Within a collision-limit estimate on ωB97M(2)//PBE0-D3(BJ), the gas-phase reaction Mo(NH2)4 → Mo(NH2)3 + NH2 (remark: not checked against measurements) is found to have a log10 k_∞ (s⁻¹), upper bound, 200 °C of -14.6, a log10 k_∞ (s⁻¹), upper bound, 300 °C of -8.6 and a log10 k_∞ (s⁻¹), upper bound, 400 °C of -4.4.

the gas-phase reaction TiCl3(NHtBu) → TiCl3 + NHtBu was studied in a collision-limit estimate on CCSD(T)//PBE0-D3(BJ) (remark: not checked against measurements), where its log10 k_∞ (s⁻¹), upper bound, 200 °C equals -18.1, its log10 k_∞ (s⁻¹), upper bound, 300 °C equals -11.5 and its log10 k_∞ (s⁻¹), upper bound, 400 °C equals -6.9.

Within a collision-limit estimate on ωB97M(2)//PBE0-D3(BJ), the gas-phase reaction [In(OH)]2 → 2 In(OH) (remark: not checked against measurements) is found to have a log10 k_∞ (s⁻¹), upper bound, 200 °C of 1.0, a log10 k_∞ (s⁻¹), upper bound, 300 °C of 3.9 and a log10 k_∞ (s⁻¹), upper bound, 400 °C of 6.0.

the gas-phase reaction Zr(NMe2)(OMe)3 → Zr(NMe2)(OMe)2 + OMe was studied in a collision-limit estimate on PBE0-D3(BJ) (remark: not checked against measurements), where its log10 k_∞ (s⁻¹), upper bound, 200 °C equals -30.4, its log10 k_∞ (s⁻¹), upper bound, 300 °C equals -21.7 and its log10 k_∞ (s⁻¹), upper bound, 400 °C equals -15.6.

Within a collision-limit estimate on PBE0-D3(BJ), the gas-phase reaction Y(NH2)3 → Y(NH2)2 + NH2 (remark: not checked against measurements) is found to have a log10 k_∞ (s⁻¹), upper bound, 200 °C of -24.6, a log10 k_∞ (s⁻¹), upper bound, 300 °C of -17.1 and a log10 k_∞ (s⁻¹), upper bound, 400 °C of -11.8.

the gas-phase reaction TeMeF → TeMe + F was studied in a collision-limit estimate on r2SCAN-D4//PBE0-D3(BJ) (remark: not checked against measurements; spin-orbit coupling is treated only roughly), where its log10 k_∞ (s⁻¹), upper bound, 200 °C equals -22.1, its log10 k_∞ (s⁻¹), upper bound, 300 °C equals -15.4 and its log10 k_∞ (s⁻¹), upper bound, 400 °C equals -10.7.

the gas-phase reaction ScPhCl2 → ScCl2 + Ph was studied in a collision-limit estimate on r2SCAN-D4//PBE0-D3(BJ) (remark: not checked against measurements), where its log10 k_∞ (s⁻¹), upper bound, 200 °C equals -16.9, its log10 k_∞ (s⁻¹), upper bound, 300 °C equals -10.7 and its log10 k_∞ (s⁻¹), upper bound, 400 °C equals -6.4.

the gas-phase reaction CI4 → CI3 + I was studied in a collision-limit estimate on PBE0-D3(BJ) (remark: not checked against measurements), where its log10 k_∞ (s⁻¹), upper bound, 200 °C equals 1.9, its log10 k_∞ (s⁻¹), upper bound, 300 °C equals 4.7 and its log10 k_∞ (s⁻¹), upper bound, 400 °C equals 6.6.

Within a collision-limit estimate on r2SCAN-D4//PBE0-D3(BJ), the gas-phase reaction SiMe → Si + Me (remark: not checked against measurements) is found to have a log10 k_∞ (s⁻¹), upper bound, 200 °C of -14.8, a log10 k_∞ (s⁻¹), upper bound, 300 °C of -9.4 and a log10 k_∞ (s⁻¹), upper bound, 400 °C of -5.6.

the gas-phase reaction LaCl2(NHtBu) → LaCl2 + NHtBu was studied in a collision-limit estimate on CCSD(T)//PBE0-D3(BJ) (remark: not checked against measurements), where its log10 k_∞ (s⁻¹), upper bound, 200 °C equals -24.6, its log10 k_∞ (s⁻¹), upper bound, 300 °C equals -16.9 and its log10 k_∞ (s⁻¹), upper bound, 400 °C equals -11.5.

the gas-phase reaction [InH2Me]2 → 2 InH2Me was studied in a collision-limit estimate on ωB97M(2)//PBE0-D3(BJ) (remark: not checked against measurements), where its log10 k_∞ (s⁻¹), upper bound, 200 °C equals 7.5, its log10 k_∞ (s⁻¹), upper bound, 300 °C equals 9.5 and its log10 k_∞ (s⁻¹), upper bound, 400 °C equals 10.8.

Within a collision-limit estimate on CCSD(T)//PBE0-D3(BJ), the gas-phase reaction [Cd(NMe2)2]2 → 2 Cd(NMe2)2 (remark: not checked against measurements) is found to have a log10 k_∞ (s⁻¹), upper bound, 200 °C of 3.9, a log10 k_∞ (s⁻¹), upper bound, 300 °C of 6.6 and a log10 k_∞ (s⁻¹), upper bound, 400 °C of 8.5.